Calculated properties

Calculations on the dissociation of adsorbed H$_2$O$_2$ into adsorbed OOH and H on CH$_2$CHCH$_2$-precovered Ir(111) (2.9 CH$_2$CHCH$_2$ per nm²) (1.03 nm² surface supercell) with r²SCAN+rVV10//rev-vdW-DF2 (remark: the same calculation in rev-vdW-DF2 missed its lab check on clean surfaces' barriers) yield a reaction barrier measured from the adsorbed reactant of 0.47 eV.
With r²SCAN+rVV10//rev-vdW-DF2, we obtain for the dissociation of adsorbed CoH(PF$_3$)$_4$ into adsorbed CoH(PF$_3$)$_3$ and PF$_3$ on the Co/Si-terminated CoSi(100) surface bearing 3.8 I atoms per nm² (1.56 nm² surface supercell) (remark: the same calculation in rev-vdW-DF2 missed its lab check on clean surfaces' barriers; the search may have missed a lower arrangement of the layer; the slab's lower magnetic state isn't used) a reaction barrier measured from the adsorbed reactant of 1.53 eV and a transition-state energy relative to the gas-phase reactant of 0.63 eV.
With r²SCAN+rVV10//rev-vdW-DF2, we obtain for the reaction SiH3N(CH3)2* → N(CH3)2* + SiH3* on Si-terminated Mo3Si(110) precovered with 3.7 N(CH3)2 per nm² (1.35 nm² cell) (remark: the same calculation in rev-vdW-DF2 missed its lab check on clean surfaces' barriers; the layer rearranges into a higher form than its reference, and a lower one may exist; the search may have missed a lower arrangement of the layer) a reaction barrier measured from the adsorbed reactant of 1.31 eV and a ΔE$_a$,app (covered − clean), with gas-phase reference states of 0.57 eV.
With RPBE//rev-vdW-DF2, we obtain for the bond-breaking step that turns adsorbed CCH$_2$NH$_2$ into adsorbed CCHNH$_2$ plus hydrogen adatom on Co/Si-terminated CoSi$_2$(110) a reaction barrier measured from the adsorbed reactant of 0.90 eV.